B20 nickel monosilicide, under +1.5% shear between [001] and [110] / DFT (PBEsol) / density of states within about 0.2 eV of the Fermi level 0.331 states/eV per atom / energy relative to the unstrained cell 0.619 meV/atom / shear stress 1.107 GPa
HgInAs in C2/m, uniaxial [001] strain of -1.2% / DFT-LDA / density of states within about 0.2 eV of the Fermi level 0.311 states/eV per atom